Compound, Space group, System, Theory, Remark, Surface energy [J/m2]
Sc2MgO (11-20), #160, 8.0 Å thick layer, HSE, doubtful: it includes the strain energy of another functional's geometry, 1.08
Cd2SSe, P3m1, "(11-20) surface, 8.4 Å film", vdW-DF-cx, doubtful: it includes the strain energy of another functional's geometry, 0.41